Q: What does rev-vdW-DF2 give for Hf(NH2)(HI)I2(ads) → Hf(NH2)I2(ads) + HI(ads) on mixed-terminated (Hf/N) HfN(100) (remark: the program warned about an electronic state; freeing the products takes more than this barrier; a reactant or product has no intact minimum)?
A: The Hf-I distance in the transition state (breaking bond) is 3.45 Å, the magnitude of the transition state's imaginary frequency (rigid slab) is 28 cm-1, the net Bader charge on the adsorbate in the transition state is -0.81 e and the zero-point correction to the forward barrier is 0.00 eV.